Calculations on Mo₂Pt (space group No. 155) with GGA-PBEsol yield a theoretical density of 14.24 g cm⁻³, an average nearest-neighbour interatomic distance of 2.748 angstrom, a lattice parameter along the a axis of 4.799 angstrom, a c lattice constant of 13.58 angstrom and an average of the 12 shortest interatomic distances from the Mo site of 2.771 angstrom. Calculations on BiNb₂SbS₄ (space group No. 164) with GGA-PBE yield a theoretical density of 6.201 g cm⁻³, an average nearest-neighbour interatomic distance of 2.567 angstrom, a lattice parameter along the a axis of 3.385 angstrom, a c lattice constant of 17.40 angstrom and an average of the 2 shortest interatomic distances from the Sb site of 2.766 angstrom. Calculations on Co₄Al₃Fe (space group No. 123) (P4/mmm site ordering, fraction of unlike pairs = 33%) with GGA-PBE yield a theoretical density of 6.670 g cm⁻³ and an average nearest-neighbour interatomic distance of 2.457 angstrom. Calculations on LaScAl₂O₆ (space group No. 155) with GGA-PBEsol yield a theoretical density of 5.436 g cm⁻³, an average nearest-neighbour interatomic distance of 1.958 angstrom, a lattice parameter along the a axis of 5.247 angstrom, a c lattice constant of 12.83 angstrom and an average of the 3 shortest interatomic distances from the Sc site of 2.097 angstrom.